Computed values

[MACE-MPA-0 (machine-learned potential)] BaSrIn2As2 (Pm): modulus of rigidity (Hill average) = 21.05 GPa, isotropic Young's modulus in the Voigt–Reuss–Hill (VRH) scheme = 52.54 GPa
[SCAN] Ta3CN2 (Pmm2): V/N = 11.5 Å3/atom
[PET-OMat-S (machine-learned potential)] In6AlSb7 (Cm) (remark: without LO-TO splitting): ω_max(Γ) = 281 cm⁻¹
[SevenNet-0 (machine-learned potential)] InMgGaO4 (R3m): lowest zone-center optical phonon frequency (negative if imaginary) = 92.00 cm⁻¹